[one-shot HSE06 on r2SCAN+rVV10 orbitals and geometries] unsupported (100) nanosheet comprising 6 cationic layers of antipolar Pbca-Hf0.5Zr0.5O2, indexed with a = 10.0 Å, b = 5.2 Å, c = 5.1 Å, alternating Hf/Zr layers, coverage of 1 HCl per 27 Å² surface cell on each side (remark: not checked against measurements; sensitive to the arrangement of H; the k-mesh can miss a band edge): electron affinity E_vac − E_C (bulk E_C, avg. of both faces) = 3.42 eV
[r2SCAN+rVV10] vacuum-separated ZrO2 (110) slab containing 8 cation planes and constructed from the non-centrosymmetric orthorhombic structure (space group Pca2_1), polar c axis, 1 × (3 O → 2 N) per 37 Å² cell on each surface (remark: not checked against measurements; the k-mesh can miss a band edge): electron affinity referenced to the mean vacuum level of the two surfaces = 1.34 eV, theoretical bandgap energy (counting any surface states) = 3.9 eV
[one-shot HSE06 on r2SCAN+rVV10 orbitals and geometries] a free-standing (110) film of 4 cation layers cut from α-PbO2-type (Pbcn) TiO2, indexed on a 4.5 × 5.5 × 4.9 Å cell, with 3 H2O taken up on each face per 35 Å² cell (remark: not checked against measurements; some molecules are loosely bound and turn easily; sensitive to the arrangement of H; one-shot gaps come out too wide in this compound; the k-mesh can miss a band edge): E_EA from the bulk CB edge on the high-vacuum-level side of the film = 3.32 eV, electron affinity E_vac − E_C (bulk E_C, lower of the two faces' vacuum levels) = 2.91 eV
[r2SCAN+rVV10] a free-standing (210) film of 3 cation layers cut from antipolar orthorhombic (Pbca) HfO2, indexed on a 10.0 × 5.2 × 5.0 Å cell, bare (remark: not checked against measurements; it may have no barrier to the lower form; only metastable; the k-mesh can miss a band edge): electron affinity of the surface with the higher vacuum level = 2.17 eV